{"compound": "CaAuSF", "space_group": "Cmme, no. 67", "method": "DFT (r2SCAN)", "ΔHf [eV/atom]": -2.19}
{"compound": "spinel MgTi₂S₄", "method": "DFT (r2SCAN)", "ΔHf [eV/atom]": -1.58}